We ran TASK on Na interstitial near the SiO2/Si3N4 interface (d = 4.4 Å from interface 2 into a-Si3N4, bonding: 4 N (q = +1), 4 N (q = -1)) (remark: one site in one model; shallow levels aren't counted) and found that its stable charge with the Fermi level at the VBM of amorphous Si3N4 is 1 e and its stable charge with the Fermi level at the CBM of amorphous Si3N4 is -1 e. When nitrogen vacancy near the a-Al2O3/a-Si3N4 interface (site in the amorphous Si3N4 film, 3.1 Å off interface 2, CN = 3 (Si)) is calculated with r²SCAN (remark: one site in one model; shallow levels aren't counted), the stable charge with the Fermi level at the VBM of amorphous Si3N4 is 1 e and the stable charge with the Fermi level at the CBM of amorphous Si3N4 is -1 e.